Calculated properties

formula, symmetry, system, functional, "near-Fermi-level density of states (DOS, window half-width ≈ 0.2 eV) [states/eV per atom]"
tetragonal Ta₈Cr(110), "I4/mmm, No. 139", 13.8 Å thick film, vdW-DF3-opt2, 1.305